First-principles data

LiTlCl₄ (space group C2/m) | LDA | bulk modulus: 24 GPa
Hf₂Cu₃ (space group P4/nmm) | SevenNet-0 (machine-learned potential) | bulk modulus: 140 GPa
SnGeO4 (space group Cmmm), 1 + 1 superlattice | r²SCAN | bulk modulus: 230 GPa
La₂C₂N₄BrCl (space group Pm), (1,1) superlattice | SevenNet-0 (machine-learned potential) | bulk modulus: 71 GPa